Calculated properties

BLYP predicts that FeMn2CoAl2 (space group No. 139) has a D(E) averaged from about 0.4 eV below to about 0.4 eV above E_F of 1.034 states/eV per atom, a degree of spin polarisation around E_F of -35.18 % and a maximum local spin moment of 2.599 Bohr magnetons.